Calculated properties

Compound  Space group  Case  Theory  Defect formation energy [eV]
In3Ga3P2As4  P1  neutral As vacancy (site 4 of 4), 24-atom cell, from the pure elements  r²SCAN  2.7